Relaxed structures from a DFT study of interstitial H near the interface of Al2SiO5 on GaN(0001)

They can include metastable forms and reference structures, such as a clean host or a free molecule. Learned potentials proposed many of the starting structures, and made any amorphous part.

A periodic cell (Al30Ga75H5N75O76Si15, charge +1), relaxed in HSE06:
276
Lattice="11.4785 0 0 -0.4415 11.47 0 0.5053 -0.5656 23.5528" pbc="T T T"
N 5.776 3.246 0.006
N 7.26 8.585 0.04
N 1.026 10.127 0.028
N 3.597 0.914 0.088
N 0.475 1.678 0.063
N 2.762 3.953 0.061
N 8.084 5.533 0.057
N 10.313 7.833 0.083
N 9.404 10.866 0.076
Ga 8.478 0.706 0.516
Ga 3.659 7.572 0.503
Ga 5.385 1.42 0.583
Ga 10.655 2.987 0.605
Ga 7.605 3.725 0.565
Ga 1.448 5.272 0.614
Ga 9.902 5.991 0.616
Ga 6.738 6.837 0.648
Ga 5.879 9.819 0.565
Ga 2.833 10.556 0.598
Ga 2.255 2.206 0.687
Ga 4.479 4.59 0.688
Ga 0.612 8.33 0.67
Ga 8.958 9.076 0.716
Ga -0.306 11.381 0.698
N 8.484 0.684 2.486
N 5.412 1.435 2.526
N 7.606 3.735 2.516
N 3.637 7.565 2.509
N 5.861 9.869 2.527
N 2.3 2.198 2.616
N 10.677 2.972 2.56
N 4.518 4.512 2.607
N 1.443 5.282 2.568
N 9.835 6.03 2.565
N 6.743 6.802 2.591
N 0.576 8.33 2.595
N 8.96 9.095 2.631
N 2.772 10.609 2.558
N -0.33 11.374 2.619
Ga 6.734 0.169 3.187
Ga 3.641 0.919 3.207
Ga 0.528 1.701 3.23
Ga 8.918 2.461 3.183
Ga 5.846 3.227 3.185
Ga 2.749 3.992 3.22
Ga 11.153 4.754 3.198
Ga 8.061 5.519 3.193
Ga 4.962 6.31 3.195
Ga 1.901 7.055 3.216
Ga 10.286 7.811 3.226
Ga 7.175 8.59 3.21
Ga 4.093 9.338 3.182
Ga 1.015 10.113 3.235
Ga 9.37 10.892 3.22
N 6.728 0.176 5.138
N 8.927 2.462 5.132
N 5.84 3.229 5.134
N 11.148 4.754 5.147
N 8.052 5.521 5.144
N 4.955 6.295 5.143
N 4.08 9.348 5.142
N 3.634 0.929 5.16
N 0.538 1.697 5.178
N 2.747 3.988 5.166
N 1.877 7.058 5.163
N 10.271 7.824 5.17
N 7.164 8.591 5.157
N 0.993 10.12 5.179
N 9.369 10.889 5.163
Ga 11.577 -0.087 5.815
Ga 8.488 0.687 5.793
Ga 5.398 1.45 5.778
Ga 2.309 2.205 5.806
Ga 10.691 2.975 5.784
Ga 7.604 3.735 5.773
Ga 4.514 4.511 5.776
Ga 1.432 5.272 5.79
Ga 9.823 6.032 5.771
Ga 6.717 6.802 5.774
Ga 3.644 7.567 5.795
Ga 0.559 8.336 5.81
Ga 8.931 9.098 5.791
Ga 5.838 9.861 5.791
Ga 2.759 10.615 5.814
N 8.491 0.692 7.74
N 5.386 1.459 7.725
N 10.694 2.976 7.735
N 7.6 3.733 7.722
N 4.5 4.51 7.727
N 1.43 5.276 7.737
N 9.825 6.036 7.712
N 6.703 6.801 7.723
N 3.638 7.561 7.735
N 8.925 9.096 7.743
N 5.83 9.868 7.741
N 11.562 -0.09 7.777
N 2.301 2.202 7.774
N 0.558 8.352 7.762
N 2.745 10.613 7.778
Ga 6.717 0.192 8.349
Ga 11.146 4.761 8.348
Ga 8.047 5.534 8.306
Ga 10.264 7.823 8.35
Ga 3.641 0.925 8.39
Ga 0.521 1.696 8.386
Ga 8.933 2.474 8.373
Ga 5.822 3.247 8.355
Ga 2.743 4.002 8.38
Ga 4.94 6.284 8.392
Ga 1.881 7.061 8.379
Ga 7.154 8.583 8.369
Ga 4.074 9.324 8.405
Ga 0.975 10.133 8.437
Ga 9.345 10.873 8.406
N 8.059 5.548 10.233
N 6.711 0.222 10.28
N 8.942 2.496 10.34
N 5.81 3.267 10.302
N 11.154 4.759 10.299
N 1.876 7.063 10.315
N 10.282 7.814 10.287
N 7.137 8.574 10.317
N 3.643 0.918 10.362
N 0.502 1.693 10.358
N 2.72 3.997 10.353
N 4.925 6.264 10.352
N 4.071 9.297 10.35
N 0.946 10.165 10.444
N 9.298 10.875 10.375
Ga 9.816 6.042 10.84
Ga 5.409 1.471 10.926
Ga 2.288 2.193 10.879
Ga 7.589 3.798 10.856
Ga 1.418 5.305 10.944
Ga 6.706 6.778 10.886
Ga 0.552 8.324 10.925
Ga 5.832 9.886 10.913
Ga 11.467 -0.064 11.023
Ga 8.439 0.722 10.962
Ga 10.697 3.011 10.963
Ga 4.485 4.507 11.007
Ga 8.908 9.039 10.992
Ga 2.782 10.584 11.007
Ga 3.623 7.531 11.089
H 9.086 8.825 12.499
O 5.919 10.326 12.644
O 7.573 3.834 12.709
O 9.774 5.69 12.688
O 6.822 6.401 12.676
O 8.33 1.067 12.85
O 5.477 1.841 12.794
O 2.258 1.97 12.755
O 1.154 5.479 12.838
O 0.822 8.179 12.763
O 3.121 10.341 12.787
O 11.035 0.375 12.885
O 11.125 3.167 12.872
O 4.114 4.153 12.863
O 3.509 7.106 12.87
Al 7.129 2.277 13.43
Al 0.592 1.757 13.481
Al 11.118 4.848 13.473
Al 8.185 5.446 13.506
Al 3.877 2.205 13.573
Al 2.074 6.728 13.747
Al 9.473 0.15 13.896
Si 6.378 10.05 14.127
O 8.064 10.081 14.09
Si 0.41 8.837 14.181
Si 2.691 10.719 14.248
Al 6.291 7.008 14.273
O 1.108 10.3 14.338
Si 4.175 4.772 14.379
O 3.732 0.737 14.611
O 5.886 8.612 14.633
O 10.379 8.827 14.593
O 8.054 7.013 14.65
O 5.475 5.561 14.818
O 8.792 4.485 14.853
Al 8.709 8.618 14.979
O 0.882 1.687 15.137
O 7.155 2.382 15.119
O 3.913 3.256 15.06
O 2.88 5.556 15.053
O 1.125 7.619 15.078
O 6.389 -0.315 15.198
O 11.203 5.296 15.242
O 9.78 0.696 15.486
O 3.292 10.131 15.688
Si 9.789 4.772 16.016
Al 5.004 0.02 16.11
Al 11.551 6.796 16.414
Al 1.002 0.785 16.537
O 8.422 9.192 16.549
Si 6.685 2.445 16.606
O 5.192 1.715 16.71
Al 3.446 2.53 16.715
O 10.14 3.423 16.849
O 1.771 3.516 16.945
Al 2.737 5.126 16.881
O 9.698 6.126 16.943
O 0.708 10.547 16.887
Al 9.421 1.125 17.07
O 2.695 0.942 17.158
O 6.693 3.885 17.318
Al 2.565 10.539 17.305
O 1.455 6.228 17.396
O 11.13 8.153 17.425
O 7.742 1.581 17.6
O 3.962 4.002 17.646
Al 11.697 3.237 17.679
O 3.91 6.638 17.676
O 6.749 6.887 17.8
O 11.338 1.394 17.873
O 4.23 10.781 17.882
Si 0.365 9.405 18.015
Si 8.248 9.617 18.055
O 9.524 -0.328 18.236
O 2.009 9.044 18.192
Al 8.495 6.71 18.252
O 6.805 10.168 18.42
Al 5.464 4.118 18.505
Si 5.329 6.911 18.526
Al 2.426 7.326 18.453
O 8.711 8.333 18.928
Al 5.266 9.964 19.041
O 5.755 2.471 19.239
O 11.37 4.099 19.153
Al 10.85 0.181 19.295
O 8.86 5.294 19.304
O 4.833 8.273 19.315
O 11.302 10.196 19.267
Al 7.493 1.967 19.448
O 9.167 2.583 19.473
O 5.435 5.579 19.521
Si 9.834 4.105 19.691
H 5.13 2.086 19.92
O 2.045 6.993 20.047
O 7.874 0.668 20.691
O 10.755 0.977 20.887
O 5.497 10.238 20.87
O 7.401 2.95 21.159
O 1.695 -0.361 21.314
O 1.583 2.572 21.306
O 10.193 3.779 21.292
O 2.378 4.727 21.302
O 6.345 7.427 21.315
O 2.991 9.232 21.282
O 4.642 1.908 21.421
Al 9.304 2.087 21.414
O 9.431 7.199 21.362
O 8.072 9.739 21.368
O 5.047 4.176 21.511
Al 5.444 5.905 21.545
O 0.393 6.018 21.522
Si 2.332 6.353 21.498
O 3.96 6.816 21.513
Al 4.62 8.548 21.462
O 0.295 8.61 21.466
Si 6.918 10.819 21.528
Al 0.55 4.17 21.583
Al 3.288 3.247 21.738
Al 7.945 8.038 21.689
Al 0.88 1.052 21.759
Si 1.547 9.62 21.805
Si 5.942 2.852 21.875
Si 10.922 7.294 21.889
H 4.104 0.404 22.621
H 8.644 4.987 22.592
H 9.902 10.226 22.611
N 7.205 -0.377 23.298
N 9.39 1.904 23.346
N 2.332 6.512 23.393
N 4.664 8.778 23.439
N 11.713 4.148 23.514
N 5.537 5.738 23.537

A periodic cell (Al30Ga75H5N75O76Si15, net moment 1 μB), relaxed in HSE06:
276
Lattice="11.4785 0 0 -0.4415 11.47 0 0.5053 -0.5656 23.5528" pbc="T T T"
N 3.588 0.929 0.038
N 0.468 1.665 0.073
N 2.694 3.965 0.103
N 8.077 5.555 0.089
N 10.282 7.849 0.079
N 7.235 8.605 0.058
N 0.995 10.137 0.056
N 9.38 10.873 0.085
Ga 8.459 0.729 0.498
Ga 5.387 1.499 0.497
Ga 3.637 7.538 0.542
Ga 7.578 3.735 0.555
Ga 4.509 4.516 0.586
Ga 1.42 5.302 0.642
Ga 9.873 6.011 0.627
Ga 6.694 6.824 0.633
Ga 5.848 9.836 0.568
Ga 2.818 10.56 0.601
Ga 2.242 2.194 0.7
Ga 10.687 3.005 0.655
Ga 0.586 8.333 0.668
Ga 8.935 9.084 0.732
Ga -0.333 11.382 0.726
N 8.472 0.691 2.482
N 5.398 1.448 2.48
N 7.601 3.741 2.522
N 3.617 7.564 2.538
N 5.848 9.883 2.533
N 2.293 2.193 2.623
N 10.691 2.982 2.6
N 4.512 4.5 2.558
N 1.428 5.298 2.591
N 9.826 6.042 2.582
N 6.723 6.811 2.589
N 0.563 8.335 2.599
N 8.947 9.102 2.646
N 2.759 10.62 2.562
N -0.345 11.38 2.642
Ga 6.716 0.19 3.17
Ga 3.647 0.927 3.2
Ga 8.911 2.469 3.178
Ga 5.835 3.23 3.165
Ga 2.752 3.999 3.199
Ga 11.144 4.769 3.22
Ga 8.046 5.527 3.187
Ga 4.946 6.29 3.175
Ga 1.886 7.065 3.239
Ga 10.275 7.819 3.238
Ga 7.156 8.595 3.209
Ga 4.081 9.342 3.18
Ga 1.005 10.118 3.241
Ga 9.35 10.9 3.229
Ga 0.529 1.702 3.255
N 6.722 0.185 5.132
N 8.925 2.465 5.134
N 5.835 3.232 5.124
N 8.049 5.526 5.145
N 4.948 6.292 5.134
N 4.074 9.353 5.144
N 3.634 0.933 5.158
N 0.54 1.697 5.199
N 2.745 3.991 5.157
N 11.145 4.761 5.165
N 1.871 7.065 5.183
N 10.27 7.831 5.183
N 7.158 8.596 5.16
N 0.99 10.123 5.188
N 9.366 10.893 5.174
Ga 11.575 -0.088 5.83
Ga 8.483 0.692 5.795
Ga 5.394 1.457 5.778
Ga 2.314 2.211 5.811
Ga 10.688 2.979 5.788
Ga 7.599 3.738 5.766
Ga 4.513 4.511 5.771
Ga 1.434 5.273 5.795
Ga 9.819 6.038 5.778
Ga 6.709 6.802 5.768
Ga 3.646 7.57 5.796
Ga 0.558 8.344 5.828
Ga 8.926 9.102 5.796
Ga 5.831 9.869 5.788
Ga 2.758 10.621 5.82
N 8.497 0.69 7.744
N 5.383 1.464 7.726
N 10.697 2.978 7.738
N 7.601 3.734 7.72
N 4.504 4.513 7.724
N 1.437 5.276 7.742
N 9.832 6.04 7.72
N 6.705 6.799 7.719
N 3.646 7.565 7.742
N 8.93 9.096 7.749
N 5.827 9.871 7.742
N 11.567 -0.094 7.795
N 2.307 2.205 7.78
N 0.569 8.359 7.78
N 2.749 10.617 7.784
Ga 6.716 0.198 8.344
Ga 8.052 5.535 8.305
Ga 3.642 0.924 8.407
Ga 0.524 1.699 8.39
Ga 8.936 2.476 8.372
Ga 5.823 3.25 8.36
Ga 2.754 4.006 8.389
Ga 11.153 4.761 8.354
Ga 4.945 6.282 8.398
Ga 1.89 7.059 8.386
Ga 10.274 7.826 8.36
Ga 7.154 8.582 8.359
Ga 4.071 9.329 8.424
Ga 9.349 10.87 8.422
Ga 0.991 10.139 8.469
N 8.074 5.547 10.231
N 6.711 0.229 10.268
N 8.95 2.493 10.333
N 5.815 3.267 10.307
N 11.168 4.756 10.304
N 1.895 7.055 10.319
N 10.307 7.813 10.297
N 7.142 8.57 10.298
N 3.64 0.917 10.378
N 0.504 1.695 10.354
N 2.74 4.007 10.358
N 4.939 6.259 10.357
N 4.071 9.299 10.376
N 9.309 10.861 10.401
N 0.977 10.172 10.483
Ga 9.831 6.04 10.846
Ga 5.405 1.47 10.935
Ga 2.288 2.206 10.882
Ga 7.598 3.795 10.851
Ga 6.719 6.778 10.883
Ga 0.581 8.324 10.94
Ga 5.844 9.885 10.895
Ga 11.485 -0.06 11.042
Ga 8.439 0.718 10.959
Ga 10.701 3.008 10.972
Ga 4.499 4.507 11.039
Ga 1.432 5.302 10.955
Ga 8.91 9.02 10.995
Ga 3.637 7.522 11.106
Ga 2.815 10.593 11.105
H 9.026 8.66 12.481
O 6.008 10.343 12.607
O 2.234 2.095 12.743
O 7.573 3.831 12.699
O 9.794 5.673 12.691
O 6.85 6.408 12.67
O 8.345 1.09 12.829
O 5.457 1.826 12.794
O 0.954 8.184 12.75
O 11.085 0.383 12.895
O 11.106 3.162 12.877
O 4.158 4.162 12.912
O 1.181 5.456 12.856
O 3.559 7.073 12.882
O 3.292 10.443 12.873
Al 7.112 2.267 13.415
Al 0.616 1.782 13.508
Al 11.137 4.835 13.483
Al 8.197 5.432 13.497
Al 3.866 2.243 13.597
Al 2.152 6.651 13.785
Al 9.504 0.191 13.879
O 8.145 10.097 14
Si 6.46 10.078 14.09
Si 0.553 8.816 14.18
Al 6.362 7.042 14.272
Si 4.279 4.765 14.441
O 1.338 10.198 14.443
Si 2.87 10.798 14.368
O 10.497 8.883 14.474
O 3.459 0.895 14.633
O 8.134 7.037 14.608
O 5.957 8.647 14.615
O 5.561 5.603 14.829
Al 8.837 8.636 14.841
O 8.769 4.484 14.867
O 7.116 2.404 15.087
O 4.095 3.252 15.129
O 2.955 5.511 15.097
O 1.156 7.535 15.072
O 6.488 -0.289 15.161
O 0.781 1.72 15.18
O 11.2 5.249 15.261
O 9.723 0.755 15.46
O 3.56 10.282 15.825
Si 9.773 4.759 16.023
Al 0.107 6.756 16.431
O 8.617 9.239 16.409
Al 5.618 -0.374 16.641
Al 1.075 0.828 16.563
Si 6.681 2.437 16.583
Al 3.64 2.403 16.739
O 5.317 1.517 16.838
O 10.111 3.37 16.843
O 0.779 10.584 16.878
Al 9.496 1.356 17.008
O 1.778 3.51 16.958
Al 2.784 5.042 16.962
O 9.705 6.112 16.952
O 6.602 3.884 17.233
O 2.703 0.979 17.277
O 1.473 6.184 17.416
O 11.173 8.156 17.393
Al 2.664 10.634 17.372
O 7.786 1.614 17.537
Al 0.238 3.241 17.683
O 4.009 3.882 17.745
O 3.897 6.604 17.701
O 6.716 6.769 17.755
Si 8.155 9.7 17.827
O 6.545 10.135 17.77
O 11.314 1.389 17.869
Si 0.406 9.426 17.968
O 9.379 -0.283 18.227
Al 8.441 6.73 18.228
O 2.035 9.053 18.184
O 4.22 10.793 18.197
Si 5.323 6.89 18.534
Al 2.419 7.322 18.452
Al 5.556 4.077 18.603
O 8.459 8.441 18.809
O 11.323 4.098 19.137
Al 10.761 0.153 19.247
Al 5.445 10.052 19.212
O 11.259 10.201 19.202
O 8.849 5.311 19.271
O 4.97 8.299 19.276
Al 7.545 1.735 19.4
O 9.172 2.545 19.457
O 5.373 5.578 19.562
O 6.202 2.821 19.654
Si 9.78 4.088 19.655
H 3.417 1.179 19.815
O 7.101 0.087 19.983
O 2.07 6.961 20.056
O 10.692 0.904 20.9
O 5.349 10.02 21.074
O 1.732 -0.377 21.326
O 1.414 2.576 21.339
O 10.144 3.817 21.284
O 2.32 4.731 21.328
O 9.39 7.303 21.32
O 7.674 1.994 21.35
O 4.624 2.674 21.439
O 6.348 7.495 21.361
O 2.923 9.041 21.381
O 8.032 9.841 21.352
Al 9.447 2.15 21.533
Si 6.258 2.956 21.524
O 6.717 4.496 21.511
Al 5.663 5.874 21.519
O 0.296 6.034 21.491
Si 2.41 6.361 21.506
O 4.046 6.681 21.515
Al 4.605 8.436 21.543
O 0.231 8.648 21.471
Si 6.753 10.793 21.481
Al 0.466 4.238 21.606
Al 7.926 8.129 21.714
Al 0.83 0.995 21.77
Al 3.049 3.216 21.81
Si 1.517 9.589 21.836
Si 10.874 7.318 21.877
H 4.037 0.361 22.573
H 8.54 5.003 22.624
H 9.891 10.226 22.622
N 7.178 -0.341 23.253
N 9.472 1.936 23.432
N 6.323 2.696 23.426
N 2.314 6.527 23.382
N 11.69 4.176 23.536
N 5.473 5.717 23.54
N 4.629 8.743 23.505

A periodic cell (Al30Ga75H5N75O76Si15, charge -1), relaxed in HSE06:
276
Lattice="11.4785 0 0 -0.4415 11.47 0 0.5053 -0.5656 23.5528" pbc="T T T"
N 3.619 0.915 0.034
N 11.187 4.736 0.002
N 4.992 6.282 0.03
N 1.016 10.123 0.044
N 0.493 1.647 0.062
N 2.707 3.924 0.074
N 8.105 5.542 0.133
N 10.295 7.842 0.085
N 7.241 8.568 0.065
N 9.395 10.853 0.081
Ga 5.417 1.501 0.431
Ga 8.483 0.709 0.492
Ga 4.492 4.514 0.531
Ga 3.647 7.523 0.527
Ga 7.606 3.728 0.562
Ga 1.449 5.269 0.609
Ga 9.891 6.004 0.637
Ga 6.705 6.8 0.65
Ga 5.869 9.817 0.557
Ga 2.837 10.556 0.582
Ga 2.266 2.182 0.668
Ga 10.733 2.992 0.664
Ga 0.601 8.32 0.663
Ga 8.939 9.067 0.719
Ga -0.314 11.368 0.704
N 5.419 1.447 2.442
N 8.486 0.679 2.481
N 7.611 3.728 2.529
N 4.522 4.484 2.542
N 3.626 7.558 2.54
N 5.86 9.875 2.529
N 2.305 2.179 2.613
N 10.709 2.969 2.612
N 1.444 5.283 2.581
N 9.841 6.035 2.599
N 6.735 6.802 2.614
N 0.572 8.328 2.601
N 8.954 9.092 2.643
N 2.772 10.612 2.554
N -0.334 11.368 2.632
Ga 5.84 3.223 3.149
Ga 6.724 0.186 3.151
Ga 3.665 0.923 3.171
Ga 0.548 1.688 3.245
Ga 8.926 2.457 3.171
Ga 2.766 3.985 3.177
Ga 11.164 4.761 3.213
Ga 8.058 5.518 3.187
Ga 4.951 6.274 3.156
Ga 1.896 7.051 3.223
Ga 10.284 7.814 3.234
Ga 7.165 8.587 3.206
Ga 4.091 9.332 3.168
Ga 1.019 10.11 3.229
Ga 9.363 10.889 3.218
N 6.727 0.18 5.123
N 3.645 0.926 5.144
N 8.932 2.457 5.133
N 5.841 3.223 5.119
N 2.752 3.982 5.149
N 4.951 6.284 5.13
N 4.08 9.347 5.141
N 0.548 1.687 5.197
N 11.153 4.754 5.166
N 8.055 5.518 5.151
N 1.875 7.057 5.178
N 10.274 7.827 5.186
N 7.163 8.592 5.164
N 0.997 10.118 5.183
N 9.371 10.886 5.17
Ga 11.58 -0.096 5.823
Ga 8.487 0.685 5.786
Ga 5.4 1.45 5.769
Ga 2.323 2.203 5.796
Ga 10.696 2.97 5.779
Ga 7.603 3.729 5.759
Ga 4.517 4.504 5.759
Ga 1.443 5.265 5.785
Ga 9.825 6.032 5.771
Ga 6.712 6.795 5.758
Ga 3.651 7.563 5.784
Ga 0.564 8.338 5.818
Ga 8.93 9.097 5.792
Ga 5.835 9.866 5.781
Ga 2.765 10.617 5.807
N 8.495 0.685 7.74
N 5.384 1.458 7.723
N 10.696 2.972 7.735
N 7.601 3.728 7.718
N 4.505 4.508 7.719
N 1.438 5.272 7.737
N 9.831 6.036 7.718
N 6.704 6.797 7.717
N 3.646 7.563 7.736
N 8.928 9.095 7.749
N 5.826 9.871 7.741
N 11.565 -0.099 7.792
N 2.308 2.2 7.774
N 0.568 8.357 7.775
N 2.748 10.614 7.78
Ga 6.717 0.195 8.346
Ga 11.153 4.757 8.344
Ga 8.049 5.53 8.297
Ga 3.643 0.921 8.402
Ga 0.525 1.693 8.383
Ga 8.935 2.47 8.369
Ga 5.822 3.245 8.354
Ga 2.754 4.001 8.379
Ga 4.943 6.278 8.389
Ga 1.889 7.057 8.376
Ga 10.272 7.824 8.352
Ga 7.152 8.58 8.356
Ga 4.071 9.327 8.418
Ga 9.346 10.869 8.421
Ga 0.989 10.136 8.462
N 8.065 5.544 10.226
N 6.707 0.229 10.273
N 8.944 2.49 10.335
N 5.808 3.264 10.304
N 11.163 4.754 10.296
N 1.887 7.058 10.31
N 10.298 7.813 10.29
N 7.134 8.571 10.301
N 3.636 0.917 10.375
N 0.5 1.69 10.351
N 2.735 4.004 10.351
N 4.93 6.258 10.352
N 4.067 9.3 10.373
N 9.297 10.864 10.402
N 0.968 10.172 10.48
Ga 9.824 6.038 10.833
Ga 5.399 1.469 10.941
Ga 2.283 2.205 10.878
Ga 7.591 3.791 10.85
Ga 1.428 5.303 10.942
Ga 6.71 6.777 10.877
Ga 0.571 8.323 10.935
Ga 5.838 9.887 10.904
Ga 11.473 -0.062 11.045
Ga 8.431 0.721 10.979
Ga 10.697 3.006 10.963
Ga 4.493 4.505 11.035
Ga 8.904 9.021 10.995
Ga 3.627 7.523 11.1
Ga 2.806 10.593 11.099
H 9.03 8.675 12.483
O 5.991 10.358 12.617
O 2.221 2.098 12.739
O 7.553 3.835 12.697
O 9.783 5.671 12.677
O 6.833 6.411 12.665
O 0.909 8.18 12.749
O 5.444 1.83 12.8
O 1.174 5.458 12.838
O 11.053 0.386 12.897
O 8.325 1.106 12.853
O 11.099 3.16 12.866
O 4.149 4.161 12.908
O 3.533 7.087 12.876
O 3.279 10.448 12.867
Al 7.091 2.284 13.443
Al 0.601 1.775 13.5
Al 11.132 4.835 13.462
Al 8.185 5.441 13.485
Al 3.853 2.248 13.601
Al 2.133 6.651 13.785
Al 9.479 0.209 13.919
O 8.125 10.106 14.006
Si 6.441 10.082 14.102
Si 0.523 8.816 14.182
Al 6.349 7.042 14.273
Si 4.261 4.764 14.438
O 1.313 10.201 14.417
Si 2.845 10.8 14.36
O 10.472 8.9 14.497
O 3.439 0.897 14.627
O 8.121 7.048 14.594
O 5.933 8.646 14.605
O 5.544 5.603 14.824
O 8.737 4.487 14.851
Al 8.812 8.647 14.86
O 7.035 2.437 15.118
O 4.068 3.259 15.136
O 2.934 5.512 15.077
O 1.129 7.534 15.069
O 6.466 -0.301 15.189
O 0.751 1.666 15.167
O 11.195 5.231 15.229
O 9.662 0.772 15.506
O 3.525 10.274 15.812
Si 9.766 4.744 15.989
Al 0.083 6.736 16.439
O 8.539 9.251 16.416
Al 1.004 0.766 16.555
Si 6.607 2.413 16.622
Al 5.573 -0.357 16.659
Al 3.537 2.387 16.737
O 5.233 1.498 16.841
O 10.106 3.344 16.769
O 1.771 3.48 16.87
O 9.7 6.109 16.898
O 0.732 10.524 16.852
Al 2.768 5.024 16.958
Al 9.437 1.39 17.068
O 2.634 0.937 17.271
O 6.511 3.831 17.332
O 1.462 6.17 17.402
O 11.129 8.124 17.406
Al 2.611 10.606 17.355
O 7.695 1.574 17.563
Al 11.71 3.212 17.619
O 3.884 6.517 17.635
O 6.719 6.777 17.682
O 3.923 3.816 17.806
O 6.515 10.143 17.847
O 11.303 1.373 17.858
Si 8.13 9.704 17.858
Si 0.372 9.391 17.975
O 9.367 -0.292 18.232
Al 8.436 6.723 18.199
O 2.008 9.019 18.166
O 4.164 10.757 18.188
Al 2.442 7.295 18.442
Si 5.322 6.813 18.459
Al 5.446 3.997 18.693
O 8.449 8.424 18.803
O 11.333 4.142 19.015
O 9.215 2.569 19.249
O 8.878 5.318 19.207
O 4.871 8.202 19.18
Al 5.329 9.9 19.162
O 11.237 10.193 19.193
Al 10.74 0.151 19.262
Al 7.588 1.809 19.48
O 5.388 5.557 19.512
Si 9.812 4.091 19.581
O 6.13 2.787 19.807
O 2.079 6.945 20.042
O 7.305 0.2 20.138
O 10.686 0.9 20.905
O 5.412 9.972 20.975
O 10.191 3.815 21.204
O 1.697 -0.407 21.3
H 3.64 1.693 21.257
O 7.836 2.27 21.324
O 1.3 2.626 21.324
O 2.295 4.704 21.339
O 9.4 7.256 21.329
O 6.285 7.441 21.36
O 2.961 9.071 21.362
O 8.051 9.725 21.37
Si 6.445 3.265 21.532
O 4.843 3.917 21.525
O 7.103 4.741 21.493
Al 5.592 5.728 21.524
O 0.326 6.032 21.508
Si 2.394 6.322 21.495
O 4.02 6.671 21.531
O 0.251 8.623 21.467
Si 6.819 10.732 21.457
Al 9.55 2.177 21.605
Al 0.492 4.223 21.622
Al 4.627 8.393 21.563
Al 0.885 1.018 21.742
Al 3.178 3.183 21.707
Al 7.891 8.016 21.709
Si 1.535 9.578 21.818
Si 10.882 7.303 21.88
H 4.013 0.41 22.57
H 9.899 10.203 22.617
H 8.493 4.997 22.663
N 7.21 -0.364 23.23
N 6.348 2.722 23.357
N 2.322 6.509 23.395
N 9.507 1.923 23.475
N 4.647 8.739 23.504
